First-principles data

PET-OMAD-S (machine-learned potential) gives Na₂Cd₂AsP (#115) (remark: without LO-TO splitting) a top zone-centre optical mode of 251 cm-1.